Calculated properties

Within r²SCAN+rVV10, Cs$_2$AuTaS$_4$ (space group Fddd, #70) is found to have a shortest Ta–S bond length of 2.30 Å, a shortest Au–S bond length of 2.51 Å and a shortest Cs–S bond length of 3.51 Å.
Within r2SCAN meta-GGA, HfZr$_2$Ni$_4$Bi$_4$ (space group I$\bar{4}$2m, #121) is found to have a shortest Hf–Ni bond length of 2.59 Å, a shortest Zr–Ni bond length of 2.64 Å and a shortest Ni–Bi bond length of 2.65 Å.
Cs3AsO3S (space group P21/m) was studied in r²SCAN+rVV10, where its shortest As–O bond length equals 1.69 Å, its shortest As–S bond length equals 2.20 Å and its shortest Cs–O bond length equals 2.85 Å.
SnH$_3$SBr$_3$ (space group Pmc2$_1$, #26) was studied in r²SCAN+rVV10, where its shortest H–S bond length equals 1.37 Å, its shortest H–Br bond length equals 2.21 Å and its shortest Sn–Br bond length equals 2.76 Å.
Within r2SCAN meta-GGA, Ca$_2$NiC$_2$ (space group C2/c, #15) is found to have a C–C nearest-neighbor distance of 1.33 Å, a shortest Ni–C bond length of 1.81 Å and a shortest Ca–C bond length of 2.61 Å.
Within r2SCAN meta-GGA, WRh5 (space group Amm2) is found to have a Rh–Rh nearest-neighbor distance of 2.67 Å and a shortest W–Rh bond length of 2.67 Å.
Within r2SCAN meta-GGA, Sc$_2$HfZrN$_4$ (space group P2/m, #10) is found to have a shortest Hf–N bond length of 2.24 Å, a shortest Sc–N bond length of 2.26 Å and a shortest Zr–N bond length of 2.27 Å.
MnCu4Au3 (space group Pmma) was studied in r2SCAN meta-GGA, where its shortest Cu–Au bond length equals 2.63 Å and its shortest Mn–Cu bond length equals 2.67 Å.